DFT results

* MgPb2SnTe4 in P2/m, Al substituting for Pb (site 1 of 2), 1 in 8: r2SCAN (remark: doubtful) net spin moment of the cell 0.333 μB, largest spin moment on one atom 0.092 μB